Relaxed structures from a DFT study of interstitial H in amorphous Sn-Zn oxide (Sn:Zn = 1:1)

They can include metastable forms and reference structures, such as a clean host or a free molecule. Learned potentials proposed many of the starting structures, and made any amorphous part.

A periodic cell (HO93Sn31Zn31, charge +1), relaxed in HSE06:
156
Lattice="12.4206 0 0 0 12.4206 0 0 0 12.4206" pbc="T T T"
O 3.269 2.133 0.099
Zn 6.492 11.188 0.107
Sn 2.628 5.566 0.237
Zn 5.305 8.281 0.186
Zn 11.95 9.808 0.22
O 1.107 4.185 0.318
Zn 8.578 8.529 0.29
O 8.413 10.731 0.328
O 11.148 11.59 0.32
O 4.519 6.324 0.509
Zn 2.769 11.197 0.542
O 3.288 9.078 0.593
O 11.219 2.304 1.077
Sn 12.31 0.526 1.248
O 11.415 5.451 1.294
Sn 5.355 4.694 1.353
O 8.278 5.278 1.448
Zn 12.367 7.222 1.372
O 6.748 8.304 1.525
O 8.303 1.151 1.621
Zn 9.306 2.731 1.722
O 1.842 6.78 1.714
O 1.227 11.453 1.683
Zn 6.401 1.268 1.925
Sn 12.386 3.718 1.927
O 3.281 4.369 1.89
O 9.472 7.643 1.994
O 1.155 2.003 2.131
O 11.844 9.106 2.116
O 6.415 11.436 2.055
O 3.746 0.247 2.16
Sn 3.204 2.18 2.2
O 5.225 2.808 2.155
Zn 8.595 11.716 2.19
Sn 2.942 8.413 2.433
Sn 9.87 5.735 2.559
Zn 7.132 6.768 2.737
O 11.518 12.279 3.008
O 10.059 3.796 3.147
O 5.923 5.308 3.084
Zn 6.95 9.501 3.08
Sn 0.306 10.645 3.265
Zn 2.573 5.527 3.436
O 3.92 9.988 3.364
O 8.944 10.004 3.356
Sn 4.981 11.722 3.441
O 0.663 4.554 3.523
Sn 10.389 8.527 3.523
O 3.775 7.107 3.598
O 11.333 6.715 3.76
O 1.593 9.079 3.779
O 5.657 1.097 4.095
Zn 5.735 3.639 4.101
O 8.58 5.943 4.178
O 2.802 2.273 4.314
O 8.749 12.412 4.334
O 6.819 7.929 4.429
O 7.48 2.973 4.451
O 6.371 10.748 4.549
Zn 10.575 0.555 4.612
O 11.406 9.877 4.611
O 1.417 11.593 4.674
Zn 1.192 1.091 4.862
Sn 8.957 4.112 5.005
Zn 4.964 7.599 4.976
Zn 7.382 1.121 5.139
O 11.829 1.79 5.225
Sn 12.402 5.547 5.234
Sn 2.814 10.165 5.17
O 2.045 5.507 5.333
Sn 9.026 10.611 5.308
Zn 4.279 1.407 5.466
O 9.457 8.372 5.463
O 4.082 11.759 5.468
O 4.445 3.983 5.556
O 10.773 4.53 5.664
Sn 7.834 7.138 5.981
Sn 2.4 3.649 6.112
Zn 12.345 9.115 6.099
O 4.43 9.203 6.109
O 10.356 11.733 6.279
O 9.204 2.684 6.509
O 5.815 6.623 6.516
O 12.167 7.134 6.502
Sn 5.77 10.831 6.477
O 7.693 10.15 6.642
O 1.819 1.73 6.69
O 0.485 3.998 6.726
O 8.297 5.267 6.666
O 1.717 9.465 6.65
O 6.588 0.286 6.832
Sn 11.267 2.775 6.869
Sn 5.084 4.915 7.254
O 4.301 1.608 7.4
Zn 10.401 7.849 7.449
O 6.431 3.498 7.587
O 11.27 9.596 7.675
O 3.235 4.244 7.851
Zn 1.085 7.344 7.929
O 8.364 7.84 7.92
O 3.008 7.024 7.986
Zn 4.342 8.362 7.965
Sn 11.409 11.563 7.982
O 10.988 1.149 8.149
Sn 8.41 3.781 8.116
Sn 2.652 0.724 8.165
O 3.54 11.381 8.335
Sn 6.056 1.544 8.376
O 5.777 9.818 8.357
O 10.446 3.929 8.467
Zn 7.875 9.753 8.529
Zn 1.938 10.109 8.477
O 0.969 11.921 8.466
O 7.941 2.001 8.971
Zn 9.252 0.654 9.091
O 0.894 5.698 9.146
O 4.991 5.64 9.178
O 10.652 6.839 9.197
Sn 2.924 5.597 9.385
O 0.817 8.683 9.408
O 8.689 11.165 9.496
Zn 8.594 6.862 9.583
O 5.634 0.076 9.722
Sn 11.564 5.039 9.678
O 7.954 4.897 9.763
O 3.423 9.204 9.797
O 2.66 1.523 9.982
O 5.327 2.593 10.004
Sn 4.756 10.693 9.959
O 11.312 11.363 9.952
Zn 5.885 4.394 10.291
Zn 11.463 8.325 10.277
O 12.253 3.269 10.472
Zn 0.602 11.97 10.591
O 2.931 4.303 10.955
O 9.552 0.81 11.075
O 2.634 6.808 11.073
Sn 1.955 8.673 11.12
Sn 4.554 1.212 11.206
Sn 1.64 2.728 11.312
Sn 9.747 11.175 11.267
Zn 10.769 2.344 11.43
O 10.478 5.307 11.371
O 8.128 7.017 11.448
O 5.826 9.762 11.403
O 10.221 9.206 11.487
O 3.864 11.777 11.498
O 1.325 10.492 11.609
O 0.61 1.059 11.83
Sn 8.366 5.066 11.878
Zn 7.969 1.513 11.967
O 0.243 7.994 12.014
O 9.012 3.184 12.132
O 6.417 4.365 12.139
H 10.976 5.332 12.238
O 6.196 0.846 12.332

A periodic cell (HO93Sn31Zn31, charge +1), relaxed in r2SCAN:
156
Lattice="12.4206 0 0 0 12.4206 0 0 0 12.4206" pbc="T T T"
O 3.247 2.066 0.122
Zn 6.483 11.2 0.143
Zn 5.316 8.237 0.202
Sn 2.603 5.518 0.281
Zn 12.364 10.037 0.307
O 8.437 10.642 0.349
O 1.104 4.1 0.392
Zn 8.394 8.53 0.413
O 11.106 11.474 0.367
O 4.519 6.297 0.511
O 3.35 9.076 0.6
Zn 2.868 11.257 0.636
O 11.183 2.284 0.977
Sn 12.228 0.523 1.244
O 11.502 5.537 1.229
Zn 12.37 7.319 1.276
Sn 5.368 4.655 1.361
O 8.491 4.818 1.37
O 8.389 1.171 1.593
Zn 9.265 2.853 1.615
O 1.124 11.32 1.6
O 1.828 6.801 1.711
O 6.664 8.268 1.673
Zn 6.489 1.307 1.872
O 3.293 4.351 1.934
Sn 12.287 3.692 2
O 9.393 7.585 1.968
O 11.784 9.089 2.149
O 6.434 11.564 2.06
O 3.636 0.193 2.191
O 1.086 1.938 2.198
Sn 3.157 2.174 2.213
O 5.218 2.741 2.159
Zn 8.621 11.721 2.208
Sn 2.964 8.396 2.439
Sn 9.915 5.685 2.472
Zn 7.096 6.759 2.936
O 11.464 12.263 3.023
O 10.362 3.76 3.056
O 5.967 5.231 3.102
Zn 6.9 9.467 3.193
Sn 0.245 10.617 3.3
O 8.894 9.933 3.376
O 3.942 9.984 3.372
Sn 4.974 11.767 3.445
O 0.733 4.552 3.537
Zn 2.572 5.515 3.475
Sn 10.344 8.45 3.526
O 3.795 7.081 3.624
O 11.337 6.687 3.749
O 1.583 9.07 3.777
O 8.604 5.877 4.002
Zn 5.74 3.54 4.123
O 5.628 1.141 4.178
O 2.787 2.279 4.322
O 8.75 12.374 4.326
O 7.556 2.941 4.368
O 6.348 10.776 4.545
Zn 10.535 0.59 4.627
O 6.776 7.894 4.569
O 1.398 11.607 4.646
O 11.313 9.864 4.658
Zn 1.145 1.103 4.859
Sn 8.908 4.191 5.044
Zn 7.401 1.116 5.144
Zn 4.892 7.593 5.066
Sn 12.393 5.549 5.216
Sn 2.798 10.162 5.165
O 11.787 1.798 5.257
Sn 9.092 10.569 5.319
O 2.051 5.555 5.387
Zn 4.206 1.399 5.49
O 9.475 8.281 5.538
O 4.055 11.764 5.502
O 4.448 4.054 5.55
O 10.734 4.559 5.689
Sn 2.386 3.669 6.121
Zn 12.281 9.145 6.155
O 4.408 9.216 6.168
Sn 7.728 7.366 6.274
O 10.338 11.739 6.333
O 12.177 7.142 6.493
O 7.664 9.944 6.545
Sn 5.768 10.825 6.49
O 9.14 2.742 6.564
O 8.207 5.386 6.645
O 1.676 9.447 6.627
O 1.818 1.725 6.675
O 0.46 4.001 6.719
O 5.711 6.791 6.747
O 6.674 0.248 6.853
Sn 11.226 2.793 6.914
Sn 5.042 4.95 7.302
O 4.298 1.533 7.408
Zn 10.419 7.725 7.436
O 6.409 3.512 7.537
Zn 1.161 7.332 7.846
O 11.248 9.523 7.789
O 3.224 4.171 7.894
O 3.05 6.957 7.954
Zn 4.44 8.268 8.031
O 8.41 7.921 8.137
Sn 11.205 11.51 8.146
Sn 2.614 0.694 8.167
O 10.982 1.166 8.244
Sn 8.362 3.894 8.159
Sn 6.06 1.549 8.367
O 5.885 9.868 8.38
Zn 1.905 10.15 8.424
O 0.894 11.937 8.432
O 10.415 3.982 8.494
Zn 7.971 9.849 8.494
O 3.489 11.326 8.458
O 7.891 2.088 9.041
Zn 9.233 0.822 9.098
O 0.9 5.696 9.074
O 9.096 11.255 9.14
O 4.95 5.628 9.248
O 10.744 6.914 9.213
Sn 2.892 5.567 9.416
O 0.99 8.701 9.353
O 5.691 0.054 9.719
Sn 11.57 5.098 9.693
O 7.826 4.928 9.781
O 3.672 9.019 9.868
O 2.623 1.405 10.035
O 5.246 2.599 9.963
Zn 8.94 7.413 10.021
Zn 11.548 8.736 10.005
Sn 4.833 10.643 10.009
O 11.525 11.055 10.107
Zn 5.87 4.377 10.322
O 12.282 3.284 10.428
Zn 0.768 12.011 10.511
O 2.927 4.258 10.989
O 9.818 9.046 10.954
O 9.605 0.668 11.056
O 2.509 6.753 11.113
Sn 2.075 8.695 11.107
Sn 4.585 1.2 11.21
Sn 9.791 11.061 11.249
Zn 10.824 2.293 11.342
Sn 1.618 2.699 11.339
O 10.468 5.364 11.373
O 5.965 9.709 11.45
O 1.613 10.601 11.52
O 4.076 11.728 11.628
O 8.035 6.964 11.653
O 0.545 1.024 11.811
O 9.062 3.088 11.82
Sn 8.376 4.979 11.781
Zn 8.025 1.475 11.902
O 0.25 8.272 11.997
O 6.421 4.256 12.159
O 6.265 0.866 12.306
H 10.977 5.399 12.255

A periodic cell (HO93Sn31Zn31, charge +1), relaxed in HSE06:
156
Lattice="12.4206 0 0 0 12.4206 0 0 0 12.4206" pbc="T T T"
O 3.258 2.082 0.119
Zn 6.503 11.211 0.135
Zn 5.31 8.265 0.209
Sn 2.599 5.526 0.276
Zn 12.382 10.039 0.307
O 8.452 10.652 0.341
O 11.134 11.486 0.343
O 1.107 4.111 0.384
Zn 8.403 8.522 0.433
O 4.504 6.284 0.505
O 3.357 9.074 0.617
Zn 2.872 11.248 0.625
O 11.211 2.266 0.958
Sn 12.251 0.522 1.239
O 11.505 5.555 1.219
Zn 12.378 7.325 1.258
Sn 5.343 4.657 1.359
O 8.518 4.836 1.374
O 8.368 1.19 1.603
Zn 9.287 2.854 1.604
O 1.128 11.318 1.598
O 1.839 6.813 1.696
O 6.668 8.268 1.673
Zn 6.461 1.309 1.858
O 3.285 4.351 1.92
Sn 12.294 3.699 1.977
O 9.387 7.571 2.008
O 6.426 11.572 2.06
O 3.648 0.206 2.195
O 1.096 1.952 2.177
Sn 3.155 2.176 2.211
O 5.202 2.754 2.162
O 11.783 9.085 2.15
Zn 8.587 11.737 2.223
Sn 2.967 8.396 2.441
Sn 9.942 5.672 2.486
Zn 7.128 6.744 2.933
O 10.419 3.753 2.998
O 11.487 12.257 3.009
O 5.967 5.235 3.079
Zn 6.905 9.445 3.211
Sn 0.25 10.611 3.29
O 8.899 9.921 3.395
O 3.938 9.993 3.37
Sn 4.973 11.767 3.442
O 0.718 4.572 3.514
Zn 2.555 5.519 3.465
Sn 10.352 8.447 3.533
O 3.779 7.09 3.632
O 11.325 6.684 3.771
O 1.594 9.081 3.757
O 8.621 5.844 4.002
Zn 5.735 3.561 4.121
O 5.621 1.13 4.174
O 2.785 2.289 4.314
O 8.747 12.354 4.341
O 7.544 2.959 4.42
O 6.332 10.767 4.54
Zn 10.553 0.543 4.626
O 6.789 7.868 4.584
O 11.332 9.847 4.642
O 1.404 11.6 4.625
Zn 1.151 1.097 4.873
Zn 7.389 1.106 5.138
Sn 8.873 4.212 5.101
Zn 4.897 7.586 5.072
Sn 2.801 10.168 5.148
Sn 12.385 5.524 5.21
O 11.782 1.759 5.289
Sn 9.076 10.55 5.322
O 2.031 5.526 5.38
Zn 4.197 1.395 5.492
O 9.465 8.289 5.547
O 4.056 11.756 5.5
O 4.445 4.046 5.574
O 10.734 4.512 5.646
Sn 2.385 3.669 6.128
Zn 12.292 9.123 6.143
O 4.405 9.222 6.162
Sn 7.722 7.376 6.297
O 10.337 11.687 6.329
O 12.177 7.117 6.486
O 7.644 9.944 6.536
Sn 5.758 10.829 6.479
O 9.132 2.765 6.593
O 1.685 9.463 6.602
O 1.856 1.727 6.67
O 0.448 3.975 6.7
O 8.225 5.407 6.679
O 5.717 6.767 6.748
O 6.649 0.245 6.855
Sn 11.211 2.784 6.906
Sn 5.035 4.944 7.316
O 4.299 1.528 7.42
Zn 10.424 7.734 7.444
O 6.411 3.53 7.564
O 11.278 9.524 7.788
O 3.213 4.186 7.889
Zn 1.146 7.303 7.858
O 3.04 6.952 7.971
Zn 4.404 8.29 8.032
O 8.405 7.938 8.139
Sn 11.196 11.505 8.143
Sn 2.614 0.708 8.181
O 10.957 1.151 8.213
Sn 8.361 3.887 8.186
Sn 6.051 1.55 8.371
O 5.863 9.907 8.37
Zn 1.867 10.172 8.398
O 0.882 11.964 8.427
O 10.421 3.982 8.489
Zn 7.945 9.868 8.488
O 3.457 11.34 8.482
O 7.881 2.076 9.027
Zn 9.223 0.811 9.097
O 0.898 5.676 9.091
O 9.109 11.246 9.135
O 10.757 6.903 9.214
O 4.937 5.609 9.251
O 1 8.702 9.343
Sn 2.89 5.564 9.421
O 5.672 0.063 9.715
Sn 11.569 5.082 9.693
O 7.839 4.908 9.804
O 3.68 9.028 9.876
O 2.627 1.442 10.026
O 5.256 2.594 9.974
Zn 8.967 7.421 10.029
Zn 11.558 8.736 10.005
Sn 4.814 10.663 10.005
O 11.522 11.069 10.095
Zn 5.88 4.375 10.333
O 12.284 3.279 10.439
Zn 0.764 12.008 10.514
O 2.909 4.27 10.992
O 9.836 9.063 10.955
O 9.595 0.66 11.053
O 2.51 6.757 11.109
Sn 2.075 8.693 11.085
Sn 4.58 1.208 11.208
Sn 9.807 11.066 11.25
Sn 1.621 2.705 11.345
Zn 10.817 2.296 11.352
O 10.475 5.344 11.366
O 5.944 9.74 11.441
O 1.621 10.585 11.508
O 4.05 11.751 11.604
O 8.07 6.96 11.657
O 0.59 1.018 11.822
O 9.057 3.093 11.836
Sn 8.381 4.982 11.799
Zn 8.029 1.471 11.919
O 0.265 8.279 11.983
O 6.425 4.29 12.18
H 10.98 5.406 12.242
O 6.255 0.868 12.296

A periodic cell (HO93Sn31Zn31, charge -1), relaxed in r2SCAN:
156
Lattice="12.4206 0 0 0 12.4206 0 0 0 12.4206" pbc="T T T"
O 3.314 2.076 0.13
Zn 6.573 11.135 0.148
O 11.222 11.502 0.122
Zn 11.402 6.877 0.225
Sn 2.708 5.557 0.306
O 1.225 4.123 0.372
Zn 12.268 9.906 0.446
O 4.688 6.234 0.478
Zn 8.591 8.559 0.5
O 8.526 10.621 0.47
O 3.048 9.136 0.645
Zn 2.8 11.196 0.626
O 11.211 2.286 0.998
Sn 12.266 0.517 1.153
O 11.414 5.255 1.288
Sn 5.45 4.562 1.385
O 8.446 4.909 1.401
Zn 9.266 2.831 1.472
O 1.1 11.379 1.641
O 9.812 7.524 1.749
Zn 6.736 1.282 1.766
O 1.924 6.673 1.782
O 6.89 8.179 1.755
Sn -0.001 3.647 1.92
O 3.39 4.292 1.944
O 6.48 11.639 2.042
O 1.163 1.919 2.109
O 5.338 2.629 2.109
O 3.661 0.179 2.186
O 8.632 1.155 2.168
Sn 3.223 2.141 2.219
O 11.654 9.42 2.271
Zn 8.64 11.598 2.309
Sn 2.827 8.392 2.457
Sn 9.95 5.596 2.561
O 11.389 12.389 2.908
Zn 7.054 6.649 3.004
O 10.087 3.623 3.238
O 5.942 5.123 3.167
Zn 6.927 9.352 3.332
O 3.89 10.004 3.344
Zn 2.571 5.526 3.418
Sn 0.174 10.788 3.38
Sn 5.001 11.766 3.422
Sn 10.417 8.461 3.53
O 8.887 9.855 3.498
O 0.685 4.434 3.568
O 3.778 7.13 3.635
O 11.326 6.667 3.817
O 1.489 9.128 3.845
Zn 10.202 1.17 3.926
O 8.613 5.919 4.016
Zn 5.714 3.384 4.142
O 5.597 1.126 4.26
O 2.778 2.276 4.331
O 7.504 2.895 4.547
O 6.323 10.751 4.545
O 6.741 7.801 4.619
O 1.471 11.72 4.571
O 8.84 12.314 4.563
O 11.232 9.985 4.811
Zn 1.002 1.145 4.936
Sn 8.89 4.184 5.052
Zn 4.851 7.55 5.096
Sn 2.794 10.192 5.14
Zn 7.384 1.027 5.2
O 11.6 1.756 5.164
Sn 12.417 5.497 5.221
O 2.086 5.497 5.326
Zn 4.135 1.327 5.533
Sn 9.161 10.547 5.513
O 4.065 11.743 5.513
O 4.486 4.001 5.591
O 9.493 8.223 5.606
O 10.712 4.604 5.761
Sn 2.431 3.634 6.097
Zn 12.402 9.078 6.112
O 4.378 9.186 6.143
H 12.325 11.757 6.266
Sn 7.694 7.407 6.364
O 12.288 7.112 6.46
O 7.557 9.747 6.534
Sn 5.715 10.758 6.521
O 9.133 2.751 6.611
O 0.485 3.924 6.649
O 1.87 1.667 6.696
O 8.146 5.378 6.671
O 1.712 9.604 6.672
O 5.66 6.771 6.796
O 6.656 0.149 6.92
Sn 11.206 2.771 6.881
O 9.603 11.524 7.197
Sn 5.088 4.894 7.324
Zn 10.453 7.702 7.326
O 4.332 1.592 7.446
O 6.447 3.46 7.634
O 11.33 9.477 7.711
Sn 11.574 11.603 7.787
O 3.221 4.214 7.885
O 2.983 7.027 8.026
Zn 1.058 7.332 7.991
Zn 4.444 8.236 8.023
Sn 2.698 0.682 8.241
O 11.069 1.191 8.168
Sn 8.399 3.863 8.196
O 8.375 7.896 8.237
Sn 6.088 1.494 8.399
O 5.803 9.739 8.408
O 3.66 11.341 8.366
O 10.426 3.986 8.537
Zn 2.087 10.102 8.524
Zn 7.92 9.794 8.55
O 1.089 11.941 8.694
Zn 9.202 0.405 8.784
O 7.985 1.93 9.07
O 0.882 5.662 9.138
O 10.799 6.966 9.085
O 4.96 5.629 9.254
Sn 2.892 5.592 9.426
O 0.955 8.726 9.419
Zn 11.46 8.989 9.718
O 8.344 11.192 9.711
O 5.649 0.039 9.762
O 7.836 4.872 9.826
Sn 11.501 5.157 9.756
O 11.27 11.13 9.792
O 3.53 9.135 9.909
O 2.795 1.529 10.045
O 5.444 2.557 10.066
Zn 9.049 7.432 10.087
Sn 4.874 10.598 10.06
Zn 5.862 4.402 10.358
O 12.269 3.38 10.522
Zn 0.473 11.92 10.588
O 9.659 0.721 10.917
O 3.018 4.284 10.986
O 2.557 6.779 11.138
O 9.931 9.018 11.066
Zn 7.936 1.665 11.166
Sn 1.986 8.693 11.215
Sn 9.699 11.097 11.217
Sn 4.656 1.172 11.278
Zn 10.847 2.238 11.267
Sn 1.688 2.733 11.313
O 10.321 5.762 11.319
O 5.989 9.626 11.496
O 1.442 10.588 11.56
O 0.569 1.078 11.739
O 7.826 7.057 11.677
O 4.116 11.699 11.701
Sn 8.412 5.048 11.814
O 9.087 3.125 11.862
O 0.189 8.176 12.094
O 6.489 0.882 12.23
O 6.488 4.225 12.162
Zn 5.948 7.839 12.403

A periodic cell (HO93Sn31Zn31, charge -1), relaxed in HSE06:
156
Lattice="12.4206 0 0 0 12.4206 0 0 0 12.4206" pbc="T T T"
O 3.311 2.082 0.117
Zn 6.57 11.13 0.11
O 11.221 11.523 0.135
Zn 11.402 6.867 0.233
Sn 2.712 5.567 0.297
O 1.218 4.148 0.362
Zn 12.256 9.904 0.422
O 8.52 10.615 0.43
O 4.678 6.225 0.466
Zn 8.59 8.551 0.496
O 3.025 9.132 0.646
Zn 2.795 11.184 0.597
O 11.24 2.268 1.038
Sn 12.296 0.514 1.166
O 11.376 5.236 1.297
Sn 5.435 4.571 1.381
O 8.321 5.207 1.427
Zn 9.319 2.694 1.577
O 1.125 11.397 1.643
Zn 6.641 1.251 1.729
O 9.854 7.559 1.748
O 6.895 8.187 1.728
O 1.938 6.676 1.773
Sn 0.017 3.664 1.9
O 3.379 4.294 1.922
O 6.428 11.579 2.012
O 8.506 1.079 2.092
O 1.183 1.944 2.093
O 5.31 2.648 2.112
O 3.672 0.196 2.189
Sn 3.23 2.146 2.208
O 11.696 9.428 2.263
Zn 8.588 11.576 2.275
Sn 2.829 8.391 2.451
Sn 9.924 5.622 2.564
Zn 7.107 6.61 2.937
O 11.457 12.374 2.934
O 9.99 3.671 3.205
O 5.908 5.139 3.156
Zn 6.936 9.326 3.326
O 3.878 10.007 3.342
Zn 2.574 5.531 3.404
Sn 0.226 10.768 3.371
Sn 4.993 11.749 3.411
Sn 10.453 8.482 3.507
O 8.906 9.844 3.497
O 0.646 4.441 3.558
O 3.763 7.146 3.637
O 11.312 6.681 3.821
O 1.51 9.124 3.837
Zn 5.714 3.421 4.142
O 8.628 5.928 4.061
Zn 10.367 0.904 4.219
O 5.601 1.097 4.235
O 2.796 2.286 4.325
O 6.316 10.738 4.525
O 7.477 2.912 4.61
O 6.766 7.772 4.606
O 1.489 11.695 4.584
O 8.842 12.269 4.594
O 11.258 9.973 4.792
Zn 1.095 1.141 4.938
Sn 8.896 4.178 5.048
Zn 4.882 7.535 5.076
Sn 2.814 10.177 5.141
Zn 7.377 1.017 5.171
O 11.694 1.764 5.229
Sn 12.414 5.497 5.214
O 2.07 5.475 5.303
Zn 4.166 1.324 5.533
Sn 9.159 10.48 5.522
O 4.075 11.728 5.518
O 4.478 3.992 5.617
O 9.491 8.252 5.612
O 10.733 4.566 5.719
Sn 2.434 3.646 6.109
Zn 12.414 9.074 6.116
O 4.396 9.179 6.124
Sn 7.707 7.377 6.346
H 12.332 11.73 6.271
O 12.286 7.101 6.458
O 7.541 9.748 6.524
Sn 5.726 10.758 6.494
O 9.163 2.765 6.617
O 1.907 1.692 6.703
O 0.492 3.938 6.662
O 8.19 5.374 6.684
O 1.734 9.587 6.662
O 5.679 6.737 6.783
O 6.64 0.151 6.91
Sn 11.223 2.8 6.906
O 9.622 11.501 7.164
Sn 5.084 4.886 7.339
Zn 10.454 7.715 7.341
O 4.345 1.587 7.452
O 6.453 3.475 7.656
O 11.346 9.483 7.715
Sn 11.568 11.609 7.785
O 3.215 4.232 7.884
O 2.981 7.019 8.042
Zn 1.051 7.308 8.005
Zn 4.428 8.246 7.999
O 11.055 1.191 8.14
Sn 2.702 0.7 8.247
Sn 8.407 3.858 8.195
O 8.371 7.901 8.209
Sn 6.093 1.491 8.399
O 5.777 9.77 8.386
O 3.623 11.358 8.383
O 10.435 3.997 8.535
Zn 7.893 9.804 8.541
Zn 2.055 10.118 8.518
O 1.078 11.974 8.681
Zn 9.21 0.417 8.792
O 7.98 1.935 9.07
O 10.794 6.951 9.092
O 0.879 5.654 9.173
O 4.955 5.608 9.258
Sn 2.894 5.592 9.434
O 0.948 8.723 9.417
O 5.628 0.04 9.742
Zn 11.462 9.007 9.717
O 8.374 11.201 9.698
Sn 11.494 5.156 9.769
O 11.266 11.17 9.787
O 7.872 4.816 9.862
O 3.505 9.15 9.902
O 2.773 1.559 10.034
Sn 4.838 10.614 10.034
O 5.433 2.549 10.055
Zn 9.053 7.442 10.072
Zn 5.893 4.385 10.351
O 12.248 3.387 10.555
Zn 0.481 11.941 10.582
O 9.644 0.748 10.947
O 2.99 4.294 10.988
O 9.949 9.049 11.044
O 2.568 6.786 11.135
Zn 7.932 1.694 11.211
Sn 1.974 8.688 11.203
Sn 9.707 11.117 11.213
Sn 4.629 1.175 11.251
Zn 10.822 2.266 11.337
Sn 1.679 2.744 11.32
O 10.319 5.742 11.328
O 5.95 9.644 11.457
O 7.827 7.078 11.628
O 1.41 10.57 11.553
O 4.064 11.717 11.647
O 0.583 1.088 11.758
Sn 8.403 5.072 11.858
O 9.062 3.149 12.02
O 0.195 8.16 12.09
O 6.44 0.875 12.198
O 6.484 4.234 12.177
Zn 5.957 7.852 12.374

A periodic cell (HO93Sn31Zn31, charge -1), relaxed in r2SCAN:
156
Lattice="12.4206 0 0 0 12.4206 0 0 0 12.4206" pbc="T T T"
O 3.259 2.082 0.113
Zn 11.971 9.796 0.232
O 8.394 10.717 0.173
Zn 6.455 11.09 0.152
Sn 2.718 5.557 0.283
Zn 11.471 6.748 0.286
Zn 8.677 8.569 0.26
O 1.171 4.172 0.363
O 4.706 6.212 0.427
O 10.931 11.618 0.536
O 3.044 9.13 0.63
Zn 2.771 11.169 0.626
O 11.23 2.289 1.162
Sn 12.294 0.532 1.293
Sn 5.466 4.562 1.351
O 11.328 5.202 1.408
O 8.201 5.323 1.474
O 6.979 8.29 1.518
O 8.435 1.009 1.621
O 9.855 7.546 1.695
O 1.217 11.517 1.733
Zn 9.341 2.652 1.773
O 1.89 6.654 1.751
O 3.376 4.295 1.917
Zn 9.248 11.637 1.877
Zn 6.54 1.08 2.015
Sn 0.052 3.688 1.97
O 11.853 9.362 2.128
O 6.342 11.352 2.054
O 3.724 0.176 2.163
O 1.199 1.968 2.169
Sn 3.259 2.129 2.221
O 5.328 2.673 2.163
Sn 2.804 8.364 2.431
Sn 9.835 5.672 2.613
Zn 7.019 6.748 2.728
Zn 7.074 9.597 2.998
O 5.905 5.231 3.119
O 11.481 12.349 3.099
O 9.914 3.722 3.25
O 9.072 10.052 3.173
Sn 0.301 10.714 3.348
Zn 2.566 5.531 3.425
Sn 10.513 8.523 3.379
O 3.852 9.941 3.395
Sn 4.946 11.635 3.466
O 0.692 4.434 3.645
O 3.777 7.105 3.579
O 11.26 6.661 3.835
O 1.529 9.065 3.86
O 5.641 1.009 4.125
Zn 5.703 3.562 4.133
O 8.507 5.91 4.176
O 2.83 2.227 4.339
O 6.76 7.952 4.343
O 7.421 2.864 4.515
O 8.779 12.382 4.465
O 6.4 10.706 4.57
O 11.391 9.864 4.671
O 1.434 11.633 4.746
Zn 10.548 0.603 4.751
Zn 1.149 1.129 4.886
Zn 4.921 7.63 4.958
Sn 8.903 4.022 5.05
Zn 7.359 1.022 5.191
O 9.407 8.403 5.24
Sn 2.786 10.12 5.22
O 11.805 1.867 5.268
O 2.05 5.567 5.348
Sn 12.375 5.557 5.253
Sn 9.129 10.537 5.271
Zn 4.264 1.342 5.494
O 4.085 11.711 5.526
O 4.428 3.984 5.567
O 10.706 4.573 5.743
Sn 7.804 7.085 5.841
Sn 2.388 3.679 6.105
O 4.41 9.17 6.143
Zn 12.253 9.197 6.234
O 10.474 11.668 6.313
O 5.761 6.644 6.483
O 12.14 7.159 6.53
Sn 5.827 10.785 6.504
O 9.19 2.647 6.617
O 8.115 5.154 6.595
O 1.757 1.777 6.708
O 1.665 9.442 6.71
O 7.787 10.176 6.694
O 0.479 4.069 6.761
O 6.579 0.281 6.894
Sn 11.265 2.836 6.955
Sn 5.057 4.949 7.267
O 4.253 1.577 7.42
Zn 10.369 7.675 7.363
O 6.358 3.489 7.661
O 8.434 7.637 7.658
O 3.211 4.236 7.877
Zn 1.088 7.363 7.932
O 11.164 9.497 7.88
O 3.003 7.003 7.973
Zn 4.333 8.35 7.997
Sn 2.577 0.704 8.154
O 11.037 1.209 8.245
Sn 8.356 3.858 8.166
Sn 11.201 11.533 8.165
Sn 6.012 1.54 8.419
O 5.782 9.8 8.357
O 3.506 11.378 8.427
O 0.905 11.909 8.435
O 10.401 4.005 8.54
Zn 8.015 9.695 8.541
Zn 1.93 10.132 8.522
Zn 9.29 0.921 9.096
O 7.863 2.106 9.123
O 4.972 5.649 9.22
O 0.836 5.743 9.186
O 10.589 6.959 9.21
O 9.149 11.348 9.151
Sn 2.88 5.602 9.411
O 0.893 8.705 9.416
Zn 8.515 7.132 9.64
O 5.693 0.031 9.778
O 7.911 5.017 9.783
Sn 11.458 5.178 9.796
O 3.453 9.15 9.841
Zn 11.421 8.679 9.94
H 8.17 8.87 9.901
O 2.519 1.403 10.029
O 5.204 2.571 10.025
Sn 4.784 10.634 9.996
O 11.521 11.26 10.135
Zn 5.854 4.373 10.314
O 12.211 3.376 10.543
Zn 0.819 12.054 10.555
O 2.95 4.274 10.956
O 9.588 0.845 11.087
O 2.657 6.797 11.114
Sn 1.964 8.677 11.207
Sn 9.797 11.216 11.199
Sn 4.587 1.154 11.28
Sn 1.618 2.742 11.329
O 10.368 5.613 11.437
O 5.85 9.659 11.427
Zn 10.818 2.377 11.505
O 10.278 9.227 11.469
O 7.797 7.046 11.554
O 3.898 11.716 11.563
O 1.283 10.528 11.651
O 0.5 1.095 11.842
Sn 8.405 5.088 11.884
Zn 7.989 1.543 11.992
O 0.205 7.996 11.984
O 6.499 4.176 12.114
O 9.076 3.194 12.182
Zn 5.957 7.863 12.275
O 6.253 0.812 12.379
